Computed values

Q: What does PBEsol give for YSc2AlN4 in P1, No. 1 (P1 configuration, 50% heteroatomic pairs)?
A: The volume per atom is 11.4 A^3/atom.

Q: What does PBE+D3(BJ) give for Sb2Te3 in C2/c, No. 15 (pressurized to 2 GPa)?
A: The calculated density is 7.330 g/cm^3, the average nearest-neighbour interatomic distance is 2.960 Å and the shortest interatomic distance involving Sb is 2.947 Å.
Experimentally, Sb2Te3 (trigonal, R-3m) at ambient pressure has a density of 6.505 g/cm³.

Task: estimate the WC result for Hf2TiVO8 in P2, No. 3 (remark: doubtful: it includes the strain energy of another functional's geometry).
Answer: ΔHf -3.11 eV/atom

Task: estimate the rev-vdW-DF2 result for ReNCl4 in I4, No. 79 (under uniaxial strain of +2.4% in the [001] direction).
Answer: energy relative to the unstrained structure 2.147 meV per atom and uniaxial stress (tension positive) 1.257 GPa